Calculated properties

crystal	space group	case	theory	result
monoclinic Cs2HfO3	P2_1/c, #14	-	DFT-r2SCAN	ΔH_f -2.60 eV atom⁻¹
triclinic C5H4N2O3S2	P-1, #2	under 2 GPa	r2SCAN+rVV10	computed lowest direct band-gap energy E_dir 2.362 eV
orthorhombic NbFePd4	Cmmm, #65	-	DFT-HSE06	mean density of states in a window of roughly ±0.4 eV centred on E_F 0.455 states/eV per atom; largest single-site spin moment (m_max) 3.325 μ_B
Pb2Hg2ZnTe5	I-4m2	on the lattice of Cd2Hg2ZnTe5	B3PW91	computed electronic band gap 1.43 eV